Q: What does HSE06 ΔSCF on r²SCAN+rVV10 geometries give for a Cl atom (in Cl3Hf; bonded to Hf; Cl-Hf 2.34 Å) of the adsorbed product of the step O-H* + HfCl4 → O-HfCl3* + HCl on hydroxylated anatase TiO2(001), with 4.7 terminal OH per nm² (coverage 0.78 per nm²) (remark: not checked against measurements; the real surface's full reconstruction is left out; the product may have lower forms)?
A: The Cl 2p3/2 core-level shift with respect to Hf-bound Cl in gaseous HfCl4 is -1.57 eV.

Q: What does r²SCAN+rVV10//rev-vdW-DF2 give for the surface reaction AlH(CH3)2Br_ads → Al(CH3)2Br_ads + H_ads on Al3Sc(111), Al/Sc termination (remark: the same calculation in rev-vdW-DF2 missed its lab check; only an estimate, as no saddle converged; the top lies below the separated reactants or products)?
A: The E_TS − E_IS, with the adsorbed reactant as initial state is -0.10 eV.